Crystal & Space group & System & Functional & Remark & Result \\
\hline
GaPdIrFe & F-43m & - & PBEsol & doubtful: the cell is unstable against strain in DFT & single-crystal elastic constant C11 194.8 GPa; single-crystal elastic constant C12 225.8 GPa; single-crystal elastic constant C44 94.42 GPa \\
Zn4Cu3 & I4/mmm & - & PET-MAD-S 1.6 (machine-learned potential) & - & single-crystal elastic constant C11 110.4 GPa; single-crystal elastic constant C12 112.0 GPa; single-crystal elastic constant C13 100.4 GPa; single-crystal elastic constant C33 130.7 GPa; single-crystal elastic constant C44 77.16 GPa \\
Pd3In2 & P-3m1 & - & MACE-MPA-0 (machine-learned potential) & - & single-crystal elastic constant C11 96.64 GPa; single-crystal elastic constant C12 105.9 GPa; single-crystal elastic constant C13 50.08 GPa; single-crystal elastic constant C33 162.8 GPa; single-crystal elastic constant C44 16.29 GPa \\
Fe$_5$W & P-62m & - & EAM (force field) & - & single-crystal elastic constant C11 58.58 GPa; single-crystal elastic constant C12 304.5 GPa; single-crystal elastic constant C13 55.30 GPa; single-crystal elastic constant C33 227.6 GPa; single-crystal elastic constant C44 13.85 GPa \\
Zr$_3$S & P6$_3$22 & - & SevenNet-0 (machine-learned potential) & doubtful: it relaxed to a cell whose proportions differ from the given one's by over 8% & single-crystal elastic constant C11 34.35 GPa; single-crystal elastic constant C12 169.8 GPa; single-crystal elastic constant C13 94.60 GPa; single-crystal elastic constant C33 176.7 GPa; single-crystal elastic constant C44 30.67 GPa \\
Co$_2$ReSi & Fm-3m & - & SevenNet-0 (machine-learned potential) & - & single-crystal elastic constant C11 279.2 GPa; single-crystal elastic constant C12 336.0 GPa; single-crystal elastic constant C44 48.73 GPa \\
Sn$_2$Cu$_4$Ni$_5$Sb & P3m1 & - & MACE-MPA-0 (machine-learned potential) & - & single-crystal elastic constant C11 202.5 GPa; single-crystal elastic constant C12 116.6 GPa; single-crystal elastic constant C13 83.91 GPa; single-crystal elastic constant C33 233.1 GPa; single-crystal elastic constant C44 11.23 GPa \\
MgGeN2 & R-3m & - & PET-OMat-S (machine-learned potential) & - & single-crystal elastic constant C11 85.38 GPa; single-crystal elastic constant C12 75.37 GPa; single-crystal elastic constant C13 52.42 GPa; single-crystal elastic constant C33 297.1 GPa; single-crystal elastic constant C44 -231.1 GPa; highest zone-center phonon frequency of the computed cell 990.2 cm⁻¹ \\
AlCa$_2$NaSe$_4$ & I-42m & - & PBEsol & doubtful: the cell is unstable against strain in DFT & single-crystal elastic constant C11 67.97 GPa; single-crystal elastic constant C12 24.77 GPa; single-crystal elastic constant C13 20.44 GPa; single-crystal elastic constant C33 15.70 GPa; single-crystal elastic constant C44 4.90 GPa \\
RuPt & Pm-3m & - & optB88-vdW & doubtful: the cell is unstable against strain in DFT & single-crystal elastic constant C11 139.6 GPa; single-crystal elastic constant C12 313.6 GPa; single-crystal elastic constant C44 168.6 GPa \\
Ga4AlBN6 & P3m1 & - & r2SCAN & doubtful: the cell is unstable against strain in DFT & single-crystal elastic constant C11 234.6 GPa; single-crystal elastic constant C12 277.3 GPa; single-crystal elastic constant C13 98.66 GPa; single-crystal elastic constant C33 490.5 GPa; single-crystal elastic constant C44 91.92 GPa \\
Na2PbMnP2O8 & P-3m1 & - & SevenNet-l3i5 (machine-learned potential) & - & single-crystal elastic constant C11 121.4 GPa; single-crystal elastic constant C12 77.01 GPa; single-crystal elastic constant C13 55.05 GPa; single-crystal elastic constant C33 105.9 GPa; single-crystal elastic constant C44 15.38 GPa \\
Ni$_3$Nb$_2$ & I4/mmm & - & PET-OMat-S (machine-learned potential) & - & single-crystal elastic constant C11 184.6 GPa; single-crystal elastic constant C12 205.4 GPa; single-crystal elastic constant C13 169.8 GPa; single-crystal elastic constant C33 250.3 GPa; single-crystal elastic constant C44 49.34 GPa \\
CdZnAgPd & F-43m & - & PET-OMat-S (machine-learned potential) & - & single-crystal elastic constant C11 97.34 GPa; single-crystal elastic constant C12 99.22 GPa; single-crystal elastic constant C44 31.99 GPa \\
Zn$_2$Pt$_3$Fe & P4/mmm & - & HSE06 & doubtful: the cell is unstable against strain in DFT & single-crystal elastic constant C11 166.2 GPa; single-crystal elastic constant C12 234.9 GPa; single-crystal elastic constant C13 139.9 GPa; single-crystal elastic constant C33 325.8 GPa; single-crystal elastic constant C44 79.53 GPa \\
ZrTiPd2 & P4/mmm & - & SevenNet-0 (machine-learned potential) & - & single-crystal elastic constant C11 137.3 GPa; single-crystal elastic constant C12 155.8 GPa; single-crystal elastic constant C13 137.8 GPa; single-crystal elastic constant C33 152.2 GPa; single-crystal elastic constant C44 20.62 GPa \\
Mn$_3$SnSTe$_3$ & P3m1 & - & SevenNet-l3i5 (machine-learned potential) & - & single-crystal elastic constant C11 39.44 GPa; single-crystal elastic constant C12 26.88 GPa; single-crystal elastic constant C13 18.32 GPa; single-crystal elastic constant C33 30.91 GPa; single-crystal elastic constant C44 -0.37 GPa \\
Mg$_2$CaP$_2$ & I4/mmm & - & MACE-MPA-0 (machine-learned potential) & - & single-crystal elastic constant C11 112.8 GPa; single-crystal elastic constant C12 17.04 GPa; single-crystal elastic constant C13 17.67 GPa; single-crystal elastic constant C33 79.07 GPa; single-crystal elastic constant C44 -24.53 GPa \\
ordered SnS$_{0.25}$Te$_{0.75}$ & R3m & on the lattice of Ge4STe3 & PBEsol & - & single-crystal elastic constant C11 107.6 GPa; single-crystal elastic constant C12 50.10 GPa; single-crystal elastic constant C13 81.43 GPa; single-crystal elastic constant C33 77.57 GPa; single-crystal elastic constant C44 72.86 GPa \\
ZnNa$_2$SiTe$_4$ & I-4 & - & PBEsol & doubtful: the cell is unstable against strain in DFT & single-crystal elastic constant C11 46.90 GPa; single-crystal elastic constant C12 21.74 GPa; single-crystal elastic constant C13 20.63 GPa; single-crystal elastic constant C33 18.07 GPa; single-crystal elastic constant C44 11.06 GPa \\
MoBa$_2$O$_5$ & I4mm & - & MACE-MPA-0+D3(BJ) (machine-learned potential) & - & single-crystal elastic constant C11 84.59 GPa; single-crystal elastic constant C12 29.21 GPa; single-crystal elastic constant C13 16.39 GPa; single-crystal elastic constant C33 45.82 GPa; single-crystal elastic constant C44 9.22 GPa \\
HgSrAs & P-6m2 & - & PET-OMAD-S (machine-learned potential) & doubtful: the cell is unstable against strain in DFT & single-crystal elastic constant C11 51.82 GPa; single-crystal elastic constant C12 72.14 GPa; single-crystal elastic constant C13 17.96 GPa; single-crystal elastic constant C33 58.15 GPa; single-crystal elastic constant C44 16.19 GPa \\
ZnCaSeTe & R3m & - & PBEsol & doubtful: the cell is unstable against strain in DFT & single-crystal elastic constant C11 47.15 GPa; single-crystal elastic constant C12 26.54 GPa; single-crystal elastic constant C13 26.12 GPa; single-crystal elastic constant C33 90.68 GPa; single-crystal elastic constant C44 -10.91 GPa \\
Cu3In2Sb & P4/mmm & - & PET-OMAD-S (machine-learned potential) & doubtful: it relaxed to a cell whose proportions differ from the given one's by over 8% & single-crystal elastic constant C11 85.52 GPa; single-crystal elastic constant C12 85.11 GPa; single-crystal elastic constant C13 81.74 GPa; single-crystal elastic constant C33 84.32 GPa; single-crystal elastic constant C44 -1.34 GPa \\
carbon & I4/mmm & - & rev-vdW-DF2 & doubtful: the cell is unstable against strain in DFT & single-crystal elastic constant C11 -75.96 GPa; single-crystal elastic constant C12 645.1 GPa; single-crystal elastic constant C13 -2.01 GPa; single-crystal elastic constant C33 112.4 GPa; single-crystal elastic constant C44 -11.51 GPa \\
Ir$_7$Ti$_5$ & P-3m1 & - & SevenNet-l3i5 (machine-learned potential) & - & single-crystal elastic constant C11 347.0 GPa; single-crystal elastic constant C12 211.8 GPa; single-crystal elastic constant C13 171.7 GPa; single-crystal elastic constant C33 307.1 GPa; single-crystal elastic constant C44 -8.72 GPa \\
NiRu$_2$HfGe$_2$ & P-4m2 & - & MACE-MPA-0 (machine-learned potential) & - & single-crystal elastic constant C11 193.4 GPa; single-crystal elastic constant C12 182.5 GPa; single-crystal elastic constant C13 101.6 GPa; single-crystal elastic constant C33 331.2 GPa; single-crystal elastic constant C44 -4.16 GPa \\
Hf2Zr2N3 & R3m & - & PET-MAD-S 1.6 (machine-learned potential) & - & single-crystal elastic constant C11 290.3 GPa; single-crystal elastic constant C12 112.4 GPa; single-crystal elastic constant C13 98.79 GPa; single-crystal elastic constant C33 345.7 GPa; single-crystal elastic constant C44 -30.02 GPa \\
RhAuMnHf & F-43m & - & PET-OMat-S (machine-learned potential) & - & single-crystal elastic constant C11 135.2 GPa; single-crystal elastic constant C12 149.3 GPa; single-crystal elastic constant C44 44.55 GPa \\
Pt$_3$Se$_2$ & R32 & - & SevenNet-l3i5 (machine-learned potential) & - & single-crystal elastic constant C11 127.8 GPa; single-crystal elastic constant C12 91.86 GPa; single-crystal elastic constant C13 52.55 GPa; single-crystal elastic constant C33 122.2 GPa; single-crystal elastic constant C44 -13.46 GPa \\
FeNi & Pm-3m & - & PET-OMat-S (machine-learned potential) & doubtful: the cell is unstable against strain in DFT & single-crystal elastic constant C11 21.87 GPa; single-crystal elastic constant C12 187.1 GPa; single-crystal elastic constant C44 94.76 GPa \\
MnB2 & P6/mmm & on the lattice of NbB2 & CHGNet 0.3.0 (machine-learned potential) & - & single-crystal elastic constant C11 118.4 GPa; single-crystal elastic constant C12 76.63 GPa; single-crystal elastic constant C13 -51.09 GPa; single-crystal elastic constant C33 10.95 GPa; single-crystal elastic constant C44 -29.82 GPa \\